* CoSn₂O₅ (Cmcm): HSE computed bandgap 2.28 eV
* BaNiSc2S4 (Cmcm): r²SCAN ΔE_hull 65 meV atom⁻¹, cohesive energy of the solid 5.28 eV per atom, calculated density 4.28 g cm⁻³
* SrAu₂Al₂ (I4/mmm): r²SCAN interband part of Im ε(ω) at a photon energy of 3 eV 4.3, interband part of Im ε(ω) at a photon energy of 5 eV 4.1
* TlAgRe₂O₈ (C2/m): r²SCAN+rVV10 main component V_zz of the EFG tensor at Tl -6.70 ×10²¹ V/m², electric field gradient asymmetry η at the thallium nucleus 0.71, main component V_zz of the EFG tensor at Ag -7.61 ×10²¹ V/m², electric field gradient asymmetry η at the silver nucleus 0.43, main component V_zz of the EFG tensor at Re -8.23 ×10²¹ V/m², electric field gradient asymmetry η at the rhenium nucleus 0.25